First-principles data

When LiNbN2 in P2_1/m is calculated with r²SCAN, the mass density is 5.05 g/cm^3, the ΔE vs. competing phases is 35 meV/atom and the E_coh is 5.50 eV/atom.

We ran r2SCAN+rVV10 on LaI2 in I4/mmm and found that its mass density is 6.02 g/cm^3, its ΔE vs. competing phases is 9 meV/atom, its E_coh is 4.02 eV/atom and its total density of states (TDOS) at EF is 0.38 per eV per atom.

We ran r2SCAN+U on LiCo2F6 in P1 and found that its mass density is 3.89 g/cm^3.

We ran r²SCAN on CaTiSiO5 in C2/c and found that its mass density is 3.54 g/cm^3, its ΔE vs. competing phases is -28 meV/atom and its E_coh is 6.51 eV/atom. In the lab, it shows a density of 3.5 g/cm³ (titanite).